Computed values

We ran OFR2 on a Ti-on-Si substitution (4-fold site) in benitoite-type BaSi4O9 (substitution level 1/8) (remark: doubtful: it includes the strain energy of another functional's geometry) and found that its substitution energy is -0.60 eV.